[DFT (r2SCAN)] a-InGaZnO4 at a low density of 5.24 g/cm³, O atom (bonded to 1 In and 2 Ga at 1.87 to 2.07 Å), undefected host, quenched structure no. 6 (remark: such values missed their lab check; a learned potential made the glass): ¹⁷O quadrupole coupling constant (C_Q) = 4.88 MHz, quadrupolar asymmetry = 0.32